DFT results

Task: estimate the r2SCAN result for HfVS4 (space group P-6m2) (spins ferromagnetic).
Answer: near-Fermi-level density of states (DOS, window half-width ≈ 0.4 eV) 0.197 states/eV per atom, spin polarization around the Fermi energy 19.30 % and largest local magnetic moment (spin contribution) 1.080 μB

Q: What does LDA give for orthorhombic Ca₃Ga₈ (space group No. 71)?
A: The near-Fermi-level density of states (DOS, window half-width ≈ 0.4 eV) is 0.362 states/eV per atom.

Task: estimate the LDA (VWN) result for C14 Fe₂Zr (at 4.5 GPa).
Answer: near-Fermi-level density of states (DOS, window half-width ≈ 0.4 eV) 1.159 states/eV per atom, spin polarization around the Fermi energy -9.03 % and largest local magnetic moment (spin contribution) 1.565 μB
When Fe2Zr (MgCu2 type, Fd-3m) at ambient pressure is measured, the ordered moment is 1.56 μB (for Fe).

Q: What does PBE give for rhombohedral Al₂HfN₇Ti₄ (space group No. 160)?
A: The near-Fermi-level density of states (DOS, window half-width ≈ 0.4 eV) is 0.306 states/eV per atom.

Task: estimate the LDA result for trigonal B₅In₃Sb₈ (space group No. 156).
Answer: near-Fermi-level density of states (DOS, window half-width ≈ 0.4 eV) 0.376 states/eV per atom

Task: estimate the revPBE result for tetragonal ClMgPV (space group No. 123) (remark: doubtful).
Answer: near-Fermi-level density of states (DOS, window half-width ≈ 0.4 eV) 0.640 states/eV per atom

Task: estimate the LDA result for TaRuN2 (space group P-6) (at 1.5 GPa).
Answer: near-Fermi-level density of states (DOS, window half-width ≈ 0.4 eV) 0.658 states/eV per atom

Task: estimate the r2SCAN result for hexagonal Co₈Ge₃Si (space group No. 187) (at 7.5 GPa).
Answer: near-Fermi-level density of states (DOS, window half-width ≈ 0.4 eV) 0.943 states/eV per atom

Q: What does PBEsol give for trigonal Co₆Ge₃Si₃Ti (space group No. 156) (-1% biaxial strain in the (0001) plane)?
A: The near-Fermi-level density of states (DOS, window half-width ≈ 0.4 eV) is 0.716 states/eV per atom, the spin polarization around the Fermi energy is -0.58 %, the largest local magnetic moment (spin contribution) is 0.124 μB, the total energy per atom referenced to zero strain is 2.924 meV atom⁻¹ and the average in-plane stress (σxx + σyy)/2 (tensile > 0) is -4.035 GPa.

Task: estimate the rev-vdW-DF2 result for B6N5Sb (space group Amm2).
Answer: near-Fermi-level density of states (DOS, window half-width ≈ 0.4 eV) 0.128 states/eV per atom

Q: What does PBEsol give for hexagonal Co₆MoSi₆ (space group No. 191)?
A: The near-Fermi-level density of states (DOS, window half-width ≈ 0.4 eV) is 0.631 states/eV per atom.

Task: estimate the r2SCAN+rVV10 result for trigonal MoS₂Se₂Sn (space group No. 156) (+1.5% biaxial strain in the (0001) plane).
Answer: near-Fermi-level density of states (DOS, window half-width ≈ 0.4 eV) 0.171 states/eV per atom, total energy per atom referenced to zero strain 5.353 meV atom⁻¹ and average in-plane stress (σxx + σyy)/2 (tensile > 0) 2.703 GPa

Q: What does PBEsol+SOC give for orthorhombic PtSe₄W (space group No. 31) (on the lattice of WSnSe4)?
A: The near-Fermi-level density of states (DOS, window half-width ≈ 0.4 eV) is 0.565 states/eV per atom.

Q: What does PBE give for monoclinic CrMo₅N₈W₂ (space group No. 6) (-1% uniaxial strain along [010])?
A: The near-Fermi-level density of states (DOS, window half-width ≈ 0.4 eV) is 0.430 states/eV per atom.

Task: estimate the PBE result for orthorhombic CGe₂Si (space group No. 25) (at 5 GPa).
Answer: near-Fermi-level density of states (DOS, window half-width ≈ 0.4 eV) 0.128 states/eV per atom

Q: What does AM05 give for tetragonal Co₉Fe₂Mn (space group No. 123)?
A: The near-Fermi-level density of states (DOS, window half-width ≈ 0.4 eV) is 1.368 states/eV per atom, the spin polarization around the Fermi energy is -34.65 % and the largest local magnetic moment (spin contribution) is 2.588 μB.

Q: What does PBE give for CdMn2Te3 (space group P3m1) (-2% uniaxial strain along [0001])?
A: The near-Fermi-level density of states (DOS, window half-width ≈ 0.4 eV) is 0.307 states/eV per atom, the largest local magnetic moment (spin contribution) is 4.081 μB, the total energy per atom referenced to zero strain is 1.548 meV atom⁻¹ and the uniaxial stress σ (positive in tension) is -0.991 GPa.

Task: estimate the r2SCAN result for monoclinic N₆TaW₅ (space group No. 8).
Answer: near-Fermi-level density of states (DOS, window half-width ≈ 0.4 eV) 0.461 states/eV per atom

Task: estimate the PBEsol result for trigonal CuNi₂ (space group No. 164).
Answer: near-Fermi-level density of states (DOS, window half-width ≈ 0.4 eV) 1.205 states/eV per atom, spin polarization around the Fermi energy -49.15 % and largest local magnetic moment (spin contribution) 0.647 μB

Task: estimate the WC result for LaMg2 (space group P63/mmc) (on the lattice of CaMg2).
Answer: near-Fermi-level density of states (DOS, window half-width ≈ 0.4 eV) 1.102 states/eV per atom

Q: What does r2SCAN give for HfZrTa3NbC6 (space group Cm) (+2.25% uniaxial strain along [001], other dimensions held)?
A: The near-Fermi-level density of states (DOS, window half-width ≈ 0.4 eV) is 0.293 states/eV per atom, the total energy per atom referenced to zero strain is 9.874 meV atom⁻¹ and the uniaxial stress σ (positive in tension) is 11.95 GPa.

Q: What does PW91 give for orthorhombic Al₈CuRh₂Ti (space group No. 65)?
A: The near-Fermi-level density of states (DOS, window half-width ≈ 0.4 eV) is 0.386 states/eV per atom.

Task: estimate the GFN1-xTB (tight binding) result for orthorhombic S₈VW₃ (space group No. 25) (+0.8% uniaxial strain along [100]).
Answer: near-Fermi-level density of states (DOS, window half-width ≈ 0.4 eV) 0.393 states/eV per atom, total energy per atom referenced to zero strain 0.600 meV atom⁻¹ and uniaxial stress σ (positive in tension) 1.308 GPa

Task: estimate the PBE result for monoclinic NbO₂ (space group No. 12) (-1.5% uniaxial strain along [001]) (remark: doubtful: the average over energy may be far from the value at the Fermi level itself, and can even change the other way).
Answer: near-Fermi-level density of states (DOS, window half-width ≈ 0.4 eV) 0.314 states/eV per atom

Q: What does rev-vdW-DF2 give for hexagonal AuSn₃Zr₅ (space group No. 193)?
A: The near-Fermi-level density of states (DOS, window half-width ≈ 0.4 eV) is 0.790 states/eV per atom.

Task: estimate the LDA result for trigonal Ag₂BiCu₇Sn₂ (space group No. 156).
Answer: near-Fermi-level density of states (DOS, window half-width ≈ 0.4 eV) 0.251 states/eV per atom

Q: What does LDA give for monoclinic Pt₂SSe₇Ta₂ (space group No. 6) (+2.25% biaxial strain in the (001) plane)?
A: The near-Fermi-level density of states (DOS, window half-width ≈ 0.4 eV) is 0.372 states/eV per atom.

Task: estimate the PBE result for Mn2NbMoO8 (space group Pm) (remark: doubtful).
Answer: near-Fermi-level density of states (DOS, window half-width ≈ 0.4 eV) 0.325 states/eV per atom and largest local magnetic moment (spin contribution) 3.509 μB

Task: estimate the TPSS result for orthorhombic Al₈MoTi₃ (space group No. 38) (+0.75% uniaxial strain along [100]).
Answer: near-Fermi-level density of states (DOS, window half-width ≈ 0.4 eV) 0.549 states/eV per atom

Q: What does LDA give for trigonal Ge₃Ni₄Pt₃Si (space group No. 156)?
A: The near-Fermi-level density of states (DOS, window half-width ≈ 0.4 eV) is 0.438 states/eV per atom.

Task: estimate the PBE result for cubic CuRe₃Zn₄ (space group No. 229) (on the lattice of Mn3CuZn4).
Answer: near-Fermi-level density of states (DOS, window half-width ≈ 0.4 eV) 0.800 states/eV per atom

Task: estimate the r2SCAN result for PdCu7In4 (space group P-3m1) (+1% uniaxial strain along [11-20], other dimensions held).
Answer: near-Fermi-level density of states (DOS, window half-width ≈ 0.4 eV) 0.220 states/eV per atom